DFT results

Formula, Symmetry, Case, Theory, Remark, E_vac − EF [eV]
tetragonal CoNi2Cu, P4/mmm, "(110) face, d_slab = 7.0 Å", DFT (PBEsol), -, 4.89
triclinic Ni8SnAs2, P-1, "(001) face, d_slab = 6.0 Å", DFT (PBEsol), -, 4.86
tetragonal BaAu2ZnIn, I-4m2, "(100) face, d_slab = 4.5 Å", r2SCAN meta-GGA, -, 3.08
orthorhombic TiRuSi, Pnma, "(100) face, d_slab = 6.0 Å", DFT (PBEsol), doubtful, 4.31
cubic TaMoNiAl, F-43m, "(110) face, d_slab = 4.3 Å", r²SCAN+rVV10, -, 4.49
CaPd2Sn, Pmmn, "(100) surface, 11.4 Å film", DFT-LDA, -, 3.89
Zr2NbSe6, -, nanosheet, r2SCAN meta-GGA, -, 5.18
hexagonal RhZn2Ga, P63/mmc, "(0001) face, d_slab = 4.0 Å", DFT-LDA, doubtful, 4.42
L12 TbTl3, -, "(111) face, d_slab = 5.4 Å", r2SCAN meta-GGA, not the ground state, 3.43
Sc2N, -, "(001)-oriented film, ca. 7 Å thick", vdW-DF3-opt1, -, 3.05
monoclinic ordered Hf0.2Ti0.8C, C2/m, "(110) face, d_slab = 8.8 Å", r²SCAN+SOC, -, 3.92
Ru2AuAl3, -, "(110) film, about 11 Å thick (on the ordered crystal's own axes)", HSE06 hybrid DFT, doubtful, 4.79
cubic YGa3, Pm-3m, "(111) face, d_slab = 12.2 Å", DFT-LDA, -, 3.88
orthorhombic Sr2Au2Bi, Cmmm, "(110) face, d_slab = 4.5 Å", optB88-vdW, -, 3.55
Y3Au2Zn, -, "(110) film, about 13 Å thick, with Ag for the outermost Au", DFT-LDA, -, 3.60
Mg2LaZn2Sn2, -, "(11-20)-oriented film, thickness: approx. 9 Å, indexing: ordered cell, substitution: Cd for outermost Mg", HSE06 hybrid DFT, "doubtful: the cells may differ in a second way, such as a distortion that only some of them made, so their differences needn't come from the stated change", 4.07
monoclinic Sc3AsTe, P21/m, "(100) face, d_slab = 12.8 Å", DFT (PBEsol), -, 2.71
Ta3Nb4Rh, P4/mmm, "(110) surface, 11.5 Å film", DFT (PBEsol), -, 4.60
Mo3N2, R-3c, "(10-11) surface, 6.2 Å film", DFT (PBEsol), -, 4.18
tetragonal RuIrCuAl, P4mm, "(110) face, d_slab = 6.1 Å", vdW-DF3-opt1, -, 5.07
TiRhAs, F-43m, "(110) surface, 6.2 Å film", DFT (PBEsol), -, 4.21
hexagonal Nb2PdAl3, P63/mmc, "(10-10) face, d_slab = 9.0 Å", DFT (PBEsol), -, 4.13
orthorhombic Sc4HfN5, Immm, "(010) face, d_slab = 6.7 Å", HSE06 hybrid DFT, doubtful, 1.95
CoAuCu4Sn6, C2/m, "(100) surface, 6.2 Å film", SG4, -, 4.26
orthorhombic BaHg2, Imma, "(110) face, d_slab = 10.8 Å", BEEF-vdW, -, 3.10
cubic Ni2B, Fm-3m, "(110) face, d_slab = 8.5 Å", r2SCAN meta-GGA, -, 4.98
Hf2N, P-3m1, "(10-10) surface, 16.7 Å film", rev-vdW-DF2, -, 3.70
cubic MgTiIrGa, F-43m, "(110) face, d_slab = 15.3 Å", HSEsol+SOC, -, 4.01
CaRhSn2, -, "(001)-oriented film, approximately 15 Å thick, with Pb on the outermost Sn sites", HSE06 hybrid DFT, -, 3.81
hexagonal Zr6PdSe2, P-62m, "(10-10) face, d_slab = 19.3 Å", DFT (PBEsol), -, 3.63
AuAg6Zn2, C2/m, "(110) surface, 11.4 Å film", r2SCAN meta-GGA, -, 4.16
Co2Pt, -, "(110)-oriented film, thickness ≈ 7 Å, indexed as {100} in the underlying cubic cell, Rh substituted for the outermost Co", AM05, -, 5.11